With rVV10, we obtain for TaWS2Se2 (P3m1) (-1.5% biaxial strain in the (0001) plane) a calculated band gap of 0.00 eV.